Simulation summary

Task: estimate the SevenNet-0 (machine-learned potential) result for CsKSe in P4/nmm.
Answer: lowest optical phonon frequency at Γ (imaginary shown as negative) 30.66 1/cm